LaIn$_3$B$_4$O$_{12}$ (space group R32) by GGA-PBE (remark: doubtful) => hole effective mass m$_h$* harmonically averaged over directions 2.646 m_e
Fe2Pt3Pd3 (space group P-4m2) by r²SCAN (remark: doubtful: it includes the strain energy of another functional's geometry) => formation energy from the elements -0.23 eV/atom